DFT results

* clean Si(001)-2×1, strained by +3.0% in its plane, neutral C atom on Si's site, computational cell spanning 2.51 nm^2: HSE06-D3(BJ)//r²SCAN+rVV10 (remark: r2SCAN+rVV10 missed its lab check; a bare dimer is flat rather than buckled in some state; its electronic state is in doubt; on this stretched face a flat dimer may be lower) E_seg (9th → 6th atomic layer), negative when favorable -0.05 eV